Simulation summary

At the DFT-HSE06 level, ZrO2:Nb,N (P21/c monoclinic) with 12.5% cation-site Nb and 6.25% anion-site N (stress-free, one quasi-random Zr28Nb4O60N4 cell) (remark: not checked against measurements) shows a shortest edge of the pseudocubic cell of 5.125 Å, a middle edge of the pseudocubic cell of 5.172 Å and a longest edge of the pseudocubic cell of 5.312 Å.

At the DFT-PBEsol level, monoclinic ZrO2, space group P21/c, doped with indium (6.25% of cation sites) and containing 1.56% compensating oxygen vacancies (clamped to the polar phase's (001) plane at -2% biaxial strain, in its own lowest orientation, one quasi-random Zr30In2O63 cell) (remark: not checked against measurements) shows a shortest edge of the pseudocubic cell of 4.959 Å, a middle edge of the pseudocubic cell of 5.152 Å and a longest edge of the pseudocubic cell of 5.385 Å.

At the DFT-r2SCAN level, HfO2:Sc,F (P21/c monoclinic) with 6.25% cation-site Sc and 3.12% anion-site F (stress-free, one quasi-random Hf30Sc2O62F2 cell) (remark: not checked against measurements) shows a shortest edge of the pseudocubic cell of 5.119 Å, a middle edge of the pseudocubic cell of 5.173 Å and a longest edge of the pseudocubic cell of 5.297 Å.

According to r2SCAN+rVV10, monoclinic Hf0.5Zr0.5O2, space group P21/c, with Sn substituted on 6.25% of the cation sublattice (clamped to the polar phase's (001) plane at 0% biaxial strain, in its own lowest orientation, one quasi-random Hf15Zr15Sn2O64 cell) (remark: not checked against measurements) has a shortest edge of the pseudocubic cell of 5.036 Å, a middle edge of the pseudocubic cell of 5.255 Å and a longest edge of the pseudocubic cell of 5.257 Å.